compound	symmetry	case	theory	remark	isotropic ¹³⁷Ba hyperfine coupling a [MHz]	anisotropic ¹³⁷Ba hyperfine parameter b (A∥ = a + 2b) [MHz]
monoclinic ZrO2	P21/c	Ba on Zr's site, charge -1, spin 1/2, about C1 symmetry, nucleus: Ba with 8 O at 2.39 to 3.28 Å, part of the defect, 4.45 Å from the atom with the most spin	DD-PBE0 on HSE06 geometries	this charge is never the stable one; the isotropic part lacks core polarization	87.9	28.3
baddeleyite-type hafnium oxide	-	barium-nitrogen pair (BaHf–NO), charge +2, spin 1/2, on the O site with 3 Hf at a mean 2.08 Å, about C1 symmetry, nucleus: Ba with 9 O at 2.32 to 3.16 Å and 1 N at 2.85 Å, part of the defect, 2.85 Å from the atom with the most spin	r2SCAN on HSE06 geometries	the isotropic part lacks core polarization	15.3	2.21